Calculated properties

Calculations on the complex formed by a Cd-for-Ga substitution and a Si-for-Ga substitution (CdGa–SiGa) in wurtzite gallium(III) nitride in P6_3mc, hexagonal (charge +1, spin 1/2, about C1 symmetry, nucleus: N with 3 Ga at 1.95 Å and 1 Cd at 2.27 Å, with the most spin) with DD-PBE0 on HSE06 geometries yield an isotropic ¹⁴N hyperfine coupling a of 17.8 MHz, an axial ¹⁴N hyperfine coupling b (A∥ = a + 2b) of 25.0 MHz, a quadrupole coupling eQVzz/h of ¹⁴N of 3.30 MHz and a net spin on the atom (in its Voronoi cell) of 0.514 electrons.
With HSE06 hybrid DFT, we obtain for the complex formed by a Be-for-B substitution and a missing N atom (BeB–VN) in h-boron nitride (at the measured lattice, charge -1, spin 1/2, about C2v symmetry, nucleus: N with 3 B at 1.44 to 1.45 Å, 4.09 Å from the atom with the most spin, mean of 2 alike) an isotropic ¹⁴N hyperfine coupling a of 1.50 MHz, an axial ¹⁴N hyperfine coupling b (A∥ = a + 2b) of 0.40 MHz, a quadrupole coupling eQVzz/h of ¹⁴N of -0.13 MHz, a field-gradient asymmetry η of 0.02, a net spin on the atom (in its Voronoi cell) of 0.008 electrons and a net s spin on the atom (in its PAW sphere) of 0.001 electrons.
Calculations on the complex formed by substitutional Ge and substitutional N (GeC–NC) in diamond (carbon) (charge 0, spin 1/2, about Cs symmetry, nucleus: N with 2 C at 1.43 Å and 1 Ge at 1.73 Å, part of the defect, 2.02 Å from the atom with the most spin) with PBEsol on HSE06 geometries yield an isotropic ¹⁴N hyperfine coupling a of 103 MHz, an axial ¹⁴N hyperfine coupling b (A∥ = a + 2b) of 9.52 MHz, a quadrupole coupling eQVzz/h of ¹⁴N of -3.63 MHz and a net spin on the atom (in its Voronoi cell) of 0.183 electrons.
With r2SCAN on HSE06 geometries, we obtain for the complex formed by a C-for-O substitution and a N-for-O substitution (CO–NO) in baddeleyite (zirconium oxide) (charge +2, spin 1/2, on the O site with 3 Zr at a mean 2.09 Å and the O site with 3 Zr at a mean 2.09 Å, about C1 symmetry, nucleus: N with 1 C at 1.23 Å and 3 Zr at 2.28 to 2.66 Å, part of the defect, 1.23 Å from the atom with the most spin) (remark: in a test radical the isotropic part was over 25% off the all-electron value) an isotropic ¹⁴N hyperfine coupling a of 4.50 MHz and an axial ¹⁴N hyperfine coupling b (A∥ = a + 2b) of 9.29 MHz.
With DD-PBE0 on HSE06 geometries, we obtain for Ru on Al's site in wurtzite AlN in P63mc (charge 0, spin 1/2, about C1 symmetry, nucleus: N with 3 Al at 1.84 to 1.88 Å and 1 Ru at 2.02 Å, 2.02 Å from the atom with the most spin, the higher in isotropic coupling's size of 2 such) an isotropic ¹⁴N hyperfine coupling a of 9.73 MHz, an axial ¹⁴N hyperfine coupling b (A∥ = a + 2b) of 4.49 MHz, a quadrupole coupling eQVzz/h of ¹⁴N of -0.87 MHz and a net spin on the atom (in its Voronoi cell) of 0.071 electrons.
Calculations on a Rh interstitial defect (Rh_i) in β-silicon nitride in P6_3/m, hexagonal (charge +2, spin 1/2, about Ci symmetry, nucleus: N with 3 Si at 1.78 to 1.80 Å and 1 Rh at 2.29 Å, 2.29 Å from the atom with the most spin, mean of 2 alike, the higher in isotropic coupling's size of 2 such) with r2SCAN on HSE06 geometries (remark: in a test radical the isotropic part was over 25% off the all-electron value) yield an isotropic ¹⁴N hyperfine coupling a of 3.22 MHz and an axial ¹⁴N hyperfine coupling b (A∥ = a + 2b) of 0.43 MHz.
With PBEsol on HSE06 geometries, we obtain for the complex formed by an Ag-for-Zn substitution and a N-for-O substitution (AgZn–NO) in wurtzite zinc(II) oxide in P6_3mc, hexagonal (charge +3, spin 1/2, about Cs symmetry, nucleus: N with 1 O at 1.23 Å and 1 Ag at 2.04 Å, part of the defect and with the most spin) an isotropic ¹⁴N hyperfine coupling a of 12.8 MHz, an axial ¹⁴N hyperfine coupling b (A∥ = a + 2b) of 34.6 MHz, a quadrupole coupling eQVzz/h of ¹⁴N of 3.42 MHz and a net spin on the atom (in its Voronoi cell) of 0.682 electrons.
With r2SCAN on HSE06 geometries, we obtain for F on O's site next to N on O's site in cubic Y2O3 in Ia-3 (charge -1, spin 1/2, about C1 symmetry, nucleus: N with 4 Y at 2.22 to 2.29 Å, part of the defect, 4.83 Å from the atom with the most spin) (remark: this charge is never the stable one; in a test radical the isotropic part was over 25% off the all-electron value) an isotropic ¹⁴N hyperfine coupling a of 0.23 MHz and an axial ¹⁴N hyperfine coupling b (A∥ = a + 2b) of 0.03 MHz.
Calculations on N on O's site next to interstitial H in HfO2 in Pca21 (charge -1, spin 1/2, on the O site with 3 Hf at a mean 2.10 Å, about C1 symmetry, nucleus: N with 1 H at 1.02 Å and 3 Hf at 2.09 to 2.24 Å, part of the defect, 3.46 Å from the atom with the most spin) with PBEsol on HSE06 geometries (remark: this charge is never the stable one; the electron may be partly the host's own) yield an isotropic ¹⁴N hyperfine coupling a of -0.16 MHz, an axial ¹⁴N hyperfine coupling b (A∥ = a + 2b) of 0.13 MHz, a quadrupole coupling eQVzz/h of ¹⁴N of 2.28 MHz and a net spin on the atom (in its Voronoi cell) of 0.002 electrons.
Calculations on vanadium (V, which isn't a vacancy) on Si's site in Si2N2O in Cmc21 (charge 0, spin 1/2, about C1 symmetry, nucleus: N with 2 Si at 1.71 to 1.72 Å and 1 V at 1.84 Å, 1.84 Å from the atom with the most spin) with HSE06 hybrid DFT yield an isotropic ¹⁴N hyperfine coupling a of -6.84 MHz, an axial ¹⁴N hyperfine coupling b (A∥ = a + 2b) of -1.61 MHz, a net spin on the atom (in its Voronoi cell) of -0.005 electrons, a net s spin on the atom (in its PAW sphere) of -0.003 electrons and a net p spin on the atom (in its PAW sphere) of -0.018 electrons.